Simulation summary

Q: What does r²SCAN+rVV10 on rescaled rev-vdW-DF2 geometries give for a layer of atomic F on the Al/Ru-terminated RuAl(110) surface (5.3 F atoms/nm²) (remark: the same calculation in rev-vdW-DF2 missed its lab check on pure metals; the slab may have a lower magnetic state)?
A: The integral adsorption energy per F atom relative to gaseous HF − ½ H2, negative if exothermic is -1.12 eV.